4H-SiC (P63mc), As on Si's site next to a vacancy of C, 4H polytype, charge +1, on the C site with 4 Si at 1.88 to 1.90 Å and the Si site with 4 C at 1.89 to 1.90 Å
functional: r2SCAN
remark: such values missed their lab check
initial-state C 1s core-level binding-energy shift relative to the perfect crystal, averaged over 3 atoms 2.5 Å from the defect center: 0.75 eV
initial-state C 1s core-level binding-energy shift relative to the perfect crystal, averaged over 6 atoms 3.2 Å from the defect center: 0.73 eV